According to MACE-MPA-0+D3(BJ) (machine-learned potential), thortveitite-type Sc₂Ge₂O₇ (+1.5% biaxial strain in the (100) plane) has an E_strained − E_unstrained of 3.425 meV per atom and an average of the two in-plane principal stresses (tension taken as positive) of 2.871 GPa.

At the GGA-PBEsol level, AuCaSrSb [#216] (+1.5% uniaxial strain along [100]) shows an E_strained − E_unstrained of 1.060 meV per atom and a longitudinal stress in uniaxial tension (+) or compression (−) of 0.827 GPa.